Calculated properties

| formula | system | method | remark | result |
|---|---|---|---|---|
| amorphous In-Ga-Zn oxide (In:Ga:Zn = 2:3:1) | Zn atom (neighbours O at 1.94, 1.94 and 1.96 Å; nearest metal Zn at 2.57 Å; 1.88 Å from the defect) at an O vacancy (charge +1; the missing O was bonded to 1 In, 1 Ga and 2 Zn; nearest metals Zn at 1.9 Å, Zn at 1.9 Å, Ga at 2.0 Å, In at 2.4 Å and In at 3.3 Å) | r²SCAN | a learned potential made the glass; the structure isn't a minimum in HSE06; this form is never the stable one in HSE06 | s-orbital spin population in the atom's PAW sphere 0.051 electrons; p-projected spin density integrated over the atomic PAW sphere 0.058 electrons; atomic d spin population ρd within the PAW radius 0.011 electrons |
| low-density amorphous InGaZnO4 (4.75 g/cm³) | Zn atom (neighbours O at 1.89, 2.08, 2.10 and 2.13 Å; nearest metal Zn at 3.02 Å; 4.87 Å from the defect) at an O vacancy (charge +1; the missing O was bonded to 2 In and 1 Zn; nearest metals In at 2.0 Å, In at 2.5 Å, Zn at 2.7 Å, Ga at 3.3 Å and In at 3.6 Å) | r²SCAN | a learned potential made the glass; this form is never the stable one in HSE06 | s-orbital spin population in the atom's PAW sphere 0.003 electrons; p-projected spin density integrated over the atomic PAW sphere 0.002 electrons; atomic d spin population ρd within the PAW radius 0.001 electrons |
| amorphous InZnO_x (In/Zn = 5/1) | Zn atom (neighbours O at 1.94, 1.96 and 1.96 Å; nearest metal In at 2.77 Å; 2.12 Å from the defect) at an O vacancy (charge +1; the missing O was bonded to 2 In and 1 Zn; nearest metals In at 1.6 Å, Zn at 2.1 Å, In at 2.5 Å, In at 2.6 Å and Zn at 2.7 Å) | r²SCAN | a learned potential made the glass; it may ionize in a larger cell; this form is never the stable one in HSE06 | s-orbital spin population in the atom's PAW sphere 0.017 electrons; p-projected spin density integrated over the atomic PAW sphere 0.026 electrons; atomic d spin population ρd within the PAW radius 0.014 electrons |
| amorphous InGaZnO_x (In/Ga/Zn molar ratio 1/4/1) | O atom (neighbours Ga at 1.87 Å (which has 4 O), In at 2.11 Å (3 O), In at 2.17 Å (5 O); 3.24 Å from the defect) at an O vacancy (charge +1; the missing O was bonded to 1 In and 2 Ga; nearest metals In at 1.6 Å, Ga at 2.6 Å, Ga at 3.1 Å, Zn at 3.3 Å and Ga at 3.4 Å) | HSE06 on r2SCAN geometries | a learned potential made the glass; this form is never the stable one in HSE06 | s-orbital spin population in the atom's PAW sphere 0.007 electrons; p-projected spin density integrated over the atomic PAW sphere 0.041 electrons |
| amorphous InGaZnO_x (In/Ga/Zn molar ratio 1/3/6) | O atom (neighbours Ga at 1.86 Å (which has 3 O), Zn at 2.01 Å (5 O), Zn at 2.05 Å (4 O), Zn at 2.20 Å (4 O); 1.71 Å from the defect) at an O vacancy holding one H (charge 0; as H on metal; the missing O was bonded to 1 Ga and 3 Zn; nearest metals Zn at 1.5 Å, Ga at 2.1 Å, Zn at 2.6 Å, Zn at 3.1 Å and Ga at 3.2 Å) | LAK on r2SCAN geometries | a learned potential made the glass; this form is never the stable one in HSE06 | s-orbital spin population in the atom's PAW sphere 0.004 electrons; p-projected spin density integrated over the atomic PAW sphere 0.084 electrons |
| amorphous InGaZnO_x (In/Ga/Zn molar ratio 3/1/2) | In atom (neighbours O at 2.05, 2.10, 2.11, 2.19 and 2.21 Å; nearest metal Zn at 2.98 Å; 5.01 Å from the defect) at an O vacancy holding one H (charge 0; as H on metal; the missing O was bonded to 3 In and 1 Ga; nearest metals In at 2.0 Å, Ga at 2.1 Å, In at 2.2 Å, In at 2.3 Å and Zn at 3.2 Å) | HSE06 on r2SCAN geometries | a learned potential made the glass; it may ionize in a larger cell; this form is never the stable one in HSE06 | s-orbital spin population in the atom's PAW sphere 0.002 electrons; p-projected spin density integrated over the atomic PAW sphere 0.002 electrons; atomic d spin population ρd within the PAW radius 0.000 electrons |
| amorphous InGaO_x (In/Ga = 3/1) | In atom (neighbours O at 2.09, 2.17, 2.18, 2.22, 2.23 and 2.30 Å; nearest metal In at 3.22 Å; 7.03 Å from the defect) at an O vacancy holding one H (charge 0; as H on metal; the missing O was bonded to 2 In and 2 Ga; nearest metals Ga at 2.0 Å, In at 2.3 Å, Ga at 2.4 Å, In at 2.4 Å and Ga at 3.4 Å) | HSE06 on r2SCAN geometries | a learned potential made the glass; it may ionize in a larger cell; this form is never the stable one in HSE06 | s-orbital spin population in the atom's PAW sphere 0.002 electrons; p-projected spin density integrated over the atomic PAW sphere 0.000 electrons; atomic d spin population ρd within the PAW radius 0.000 electrons |
| amorphous InZnO_x (In/Zn = 1/3) | H atom (neighbours Zn at 1.71 Å (which has 4 O), Zn at 2.13 Å (4 O); nearest O at 2.48 and 2.51 Å) with the most spin in its sphere at interstitial H (charge 0; as H on metal; nearest metals Zn at 1.7 Å, Zn at 2.1 Å, Zn at 2.5 Å, Zn at 2.8 Å and Zn at 3.1 Å) | LAK on r2SCAN geometries | a learned potential made the glass; the structure isn't a minimum in HSE06; this form is never the stable one in HSE06 | s-orbital spin population in the atom's PAW sphere 0.199 electrons |
| amorphous Ga-Zn oxide (Ga:Zn = 5:1) | Zn atom (neighbours O at 1.96, 1.97, 2.01 and 2.16 Å; nearest metal Zn at 2.86 Å; 5.07 Å from the defect) at an O vacancy holding two H (charge +1; as one H on metal and a hydroxyl; the missing O was bonded to 3 Ga; nearest metals Ga at 1.8 Å, Ga at 1.9 Å, Ga at 2.3 Å, Zn at 2.8 Å and Ga at 3.0 Å) | r²SCAN | a learned potential made the glass; this form is never the stable one in HSE06 | s-orbital spin population in the atom's PAW sphere 0.004 electrons; p-projected spin density integrated over the atomic PAW sphere 0.002 electrons; atomic d spin population ρd within the PAW radius 0.001 electrons |
| amorphous InGaZnO_x (In/Ga/Zn molar ratio 10/1/1) | O atom (neighbours In at 2.11 Å (which has 3 O), In at 2.19 Å (6 O), In at 2.21 Å (6 O), In at 2.33 Å (6 O); 3.4 Å from the defect) at an O vacancy (charge +1; the missing O was bonded to 3 In and 1 Zn; nearest metals In at 2.2 Å, In at 2.2 Å, Zn at 2.7 Å, In at 2.8 Å and Zn at 3.7 Å) | HSE06 on r2SCAN geometries | a learned potential made the glass; this form is never the stable one in HSE06 | s-orbital spin population in the atom's PAW sphere 0.005 electrons; p-projected spin density integrated over the atomic PAW sphere 0.051 electrons |
| amorphous In-Ga oxide (In:Ga = 1:5) | O atom (neighbours Ga at 1.84 Å (which has 4 O), Ga at 1.92 Å (6 O), In at 2.14 Å (6 O); 2.31 Å from the defect) at interstitial H (charge 0; as H on metal; nearest metals Ga at 2.2 Å, In at 2.8 Å, Ga at 2.8 Å, Ga at 3.0 Å and Ga at 3.1 Å) | r²SCAN | a learned potential made the glass; the structure isn't a minimum in HSE06; this form is never the stable one in HSE06 | s-orbital spin population in the atom's PAW sphere 0.004 electrons; p-projected spin density integrated over the atomic PAW sphere 0.049 electrons |
| amorphous InGaZnO_x (In/Ga/Zn molar ratio 2/1/1) | In atom (neighbours O at 2.04, 2.10, 2.11 and 2.18 Å; nearest metal Zn at 2.94 Å; 2.47 Å from the defect) at an O vacancy (charge +1; the missing O was bonded to 3 In and 1 Zn; nearest metals In at 2.1 Å, Zn at 2.2 Å, In at 2.3 Å, In at 2.5 Å and Ga at 3.3 Å) | HSE06 on r2SCAN geometries | a learned potential made the glass; it may ionize in a larger cell; this form is never the stable one in HSE06 | s-orbital spin population in the atom's PAW sphere 0.011 electrons; p-projected spin density integrated over the atomic PAW sphere 0.002 electrons; atomic d spin population ρd within the PAW radius 0.000 electrons |
| amorphous GaZnO_x (Ga/Zn = 1/5) | Ga atom (neighbours O at 1.82, 1.86, 1.86 and 1.91 Å; nearest metal Zn at 2.82 Å; 2.09 Å from the defect) at an O vacancy (charge +1; the missing O was bonded to 2 Ga and 1 Zn; nearest metals Ga at 1.6 Å, Zn at 1.8 Å, Ga at 2.1 Å, Zn at 3.4 Å and Zn at 3.4 Å) | r²SCAN | a learned potential made the glass; this form is never the stable one in HSE06 | s-orbital spin population in the atom's PAW sphere -0.002 electrons; p-projected spin density integrated over the atomic PAW sphere -0.002 electrons; atomic d spin population ρd within the PAW radius 0.000 electrons |
| amorphous InGaZnO_x (In/Ga/Zn molar ratio 4/2/3) | O atom (neighbours Zn at 1.90 Å (which has 4 O), In at 2.12 Å (5 O), In at 2.15 Å (5 O); 2.33 Å from the defect) at interstitial H (charge 0; as H on metal; nearest metals Zn at 1.7 Å, In at 2.4 Å, Zn at 3.0 Å, In at 3.2 Å and Zn at 3.2 Å) | r²SCAN | a learned potential made the glass; the structure isn't a minimum in HSE06; this form is never the stable one in HSE06 | s-orbital spin population in the atom's PAW sphere 0.006 electrons; p-projected spin density integrated over the atomic PAW sphere 0.137 electrons |
| amorphous InGaZnO_x (In/Ga/Zn molar ratio 4/1/1) | Ga atom (neighbours O at 1.89, 1.91, 1.93 and 2.05 Å; nearest metal Ga at 2.86 Å; 1.9 Å from the defect) with the most spin in its sphere at an O vacancy holding one H (charge 0; as H on metal; the missing O was bonded to 3 In and 1 Zn; nearest metals In at 1.9 Å, Ga at 1.9 Å, In at 2.5 Å, In at 3.0 Å and Zn at 3.0 Å) | LAK on r2SCAN geometries | a learned potential made the glass; the structure isn't a minimum in HSE06; it may ionize in a larger cell; this form is never the stable one in HSE06 | s-orbital spin population in the atom's PAW sphere 0.061 electrons; p-projected spin density integrated over the atomic PAW sphere 0.080 electrons; atomic d spin population ρd within the PAW radius 0.010 electrons |
| amorphous InGaZnO_x (In/Ga/Zn molar ratio 1/1/2) | O atom (neighbours Zn at 1.93 Å (which has 4 O), In at 2.09 Å (6 O), In at 2.22 Å (6 O); 3.24 Å from the defect) at an O vacancy (charge +1; the missing O was bonded to 1 In and 2 Zn; nearest metals Zn at 1.9 Å, In at 2.0 Å, Zn at 2.4 Å, Zn at 2.8 Å and In at 3.4 Å) | r²SCAN | a learned potential made the glass; this form is never the stable one in HSE06 | s-orbital spin population in the atom's PAW sphere 0.005 electrons; p-projected spin density integrated over the atomic PAW sphere 0.059 electrons |